- ordered In₀.₈Al₀.₂As (I4̄), Hg substitutional on In, 1 in 16: DFT-PBEsol ΔE_sub 1.1 eV
- In1 Ir2 Zr1(100) surface (I4/mmm), 8.6 Å film: DFT-PBEsol DOS within ~0.2 eV of EF 0.490 states/eV per atom
- alpha-zinc orthovanadate, Te substitutional on Zn (site 1 of 2), 1 in 6: r2SCAN+D3(BJ)-ATM ΔE_sub 4.9 eV
- ordered Mg₀.₅Cd₀.₅S (P4̄m2), neutral Cd-on-S antisite, 32-atom cell, from the pure elements: DFT (r2SCAN) E_form 5.6 eV